First-principles data

At the r2SCAN+rVV10 level, InTiPSe5 [C2/m] shows a formation energy per atom of -0.61 eV per atom.
At the r²SCAN level, tetragonal Ba5Y [P4/mmm, tetragonal] shows a formation energy per atom of 0.11 eV per atom.
According to r2SCAN+rVV10, Rb3K2InCl6 [C2/m] has a formation energy per atom of -2.05 eV per atom.
At the r²SCAN level, Sc6Pt5 [Immm] shows a formation energy per atom of -1.22 eV per atom.
According to r2SCAN+U, Li3MnAl2O6 [P-1] has a formation energy per atom of -2.70 eV per atom.
At the r2SCAN+rVV10 level, rhombohedral CsTlAl2Cl8 [R-3, rhombohedral] shows a formation energy per atom of -1.91 eV per atom.
According to r²SCAN, Ta2PtAl3 [P63/mmc] has a formation energy per atom of -0.70 eV per atom.
According to r²SCAN, Sc4Co3In16 [P4/mmm] has a formation energy per atom of -0.23 eV per atom.
According to r2SCAN+rVV10, triclinic C12H16N2OS [P-1, triclinic] has a formation energy per atom of -0.16 eV per atom.
At the r²SCAN level, hexagonal Zr6AlP2 [P-62m, hexagonal] shows a formation energy per atom of -0.88 eV per atom.
According to r²SCAN, monoclinic HfZr2Sn4Sb2 [C2, monoclinic] has a formation energy per atom of -0.43 eV per atom.
According to r²SCAN, rhombohedral Sc4Co2Ru [R-3m, rhombohedral] has a formation energy per atom of -0.22 eV per atom.
According to r²SCAN, orthorhombic Y3Mg2AgAu2In [Amm2, orthorhombic] has a formation energy per atom of -0.67 eV per atom.
According to r2SCAN+U+rVV10, monoclinic Na2MnBr6 [P21/c, monoclinic] has a formation energy per atom of -1.15 eV per atom.
According to r²SCAN, orthorhombic CuMgRhO4 [Imma, orthorhombic] has a formation energy per atom of -1.42 eV per atom.
At the r2SCAN+rVV10 level, monoclinic K4SbBr [C2/c, monoclinic] shows a formation energy per atom of -0.96 eV per atom.